DFT results

When BaN2H4 [C2/m] is calculated with DFT-r2SCAN, the formation energy is -0.60 eV/atom. In the lab, BaN2H4 (Cc) shows a formation enthalpy of -78.5 kcal/mol (298 K).

When Mg3Na2C6Cl8 [P-3m1] is calculated with r2SCAN+rVV10, the formation energy is -1.48 eV/atom.

When UBiO4 [R-3m] is calculated with DFT-r2SCAN, the formation energy is -2.61 eV/atom.

We ran DFT-r2SCAN on La2CuTiO6 [P21/c] and found that its formation energy is -3.07 eV/atom.

We ran DFT-PBE on MgH2 [Pnma] and found that its formation energy is -0.10 eV/atom. Measurements on MgH2 (P42/mnm) find a formation enthalpy of -75.3 kJ/mol, or -0.26 eV/atom (298.15 K).

When BiZr3 [I-4] is calculated with DFT-r2SCAN, the formation energy is -0.32 eV/atom.

We ran DFT-r2SCAN on Rh3Li4Ge [Pmn21] and found that its formation energy is -0.28 eV/atom.

We ran r2SCAN+rVV10 on Al2MgH8 [P1] and found that its formation energy is -0.06 eV/atom. In the lab, Al2MgH8 (P-3m1) shows a formation enthalpy of -23.1 kcal/mol.

We ran r2SCAN+rVV10 on MgBaSiS4 [P-42m] and found that its formation energy is -1.59 eV/atom.

When TcVCl6 [P31c] is calculated with r2SCAN+rVV10, the formation energy is -1.36 eV/atom.

We ran DFT-r2SCAN on CuFe2Mn2 [P4/nmm] and found that its formation energy is 0.03 eV/atom.

When GaSrGeH [P3m1] is calculated with DFT-PBE, the formation energy is -0.48 eV/atom.

We ran r2SCAN+U on K2CrBr4F [P4/mmm] and found that its formation energy is -1.84 eV/atom.

When Sn2Pt2Th [P21/m] is calculated with DFT-r2SCAN, the formation energy is -0.87 eV/atom.

We ran r2SCAN+rVV10 on KAg2VS4 [I-4] (no spin) and found that its formation energy is -0.70 eV/atom.

We ran r2SCAN+U on HgNiF5 [C2/m] and found that its formation energy is -1.74 eV/atom.